First-principles data

[hybrid DFT (HSE06)] PtTe2, Te-site P (P_Te) in a sheet, 4.17% P-doped: computed widest gap near the Fermi level = 0.576 eV, computed gap between filled and empty levels = 0.576 eV, net spin moment of the cell = 1 μB, largest spin moment on one atom = 0.205 μB
[r2SCAN+rVV10] Sn3Ge4Si3 (space group Cm), neutral Ge-on-Sn antisite (Ge_Sn) (site 2 of 3), 30 atoms/cell: computed widest gap near the Fermi level = 0.331 eV, computed gap between filled and empty levels = 0.331 eV